Task: estimate the DFT-r2SCAN result for the SiO2/4H-SiC(1-100) interface with one nearby C atom replaced by Si (site coordinated to 4 Si in the 4H-SiC layer, at a distance of 5.6 Å from interface 2) (remark: one site in one model; the same calculation in HSE06 missed its lab check).
Answer: transition level above valence band of 4H-SiC (+1/0) 0.12 eV